Calculated properties

## gaseous TeMePh⁺, doublet, cation of: methyl(phenyl)tellurium
ωB97X-D3(BJ) results
net atomic charge of tellurium in the Hirshfeld scheme: 0.59 e
Hirshfeld (stockholder) charge of the coordinated methyl group: 0.13 e
Hirshfeld charge of the Ph ligand: 0.28 e
net Hirshfeld spin population at the Te site: 0.72
Hirshfeld spin population on the methyl ligand: 0.04
Hirshfeld spin population on the phenyl ligand: 0.24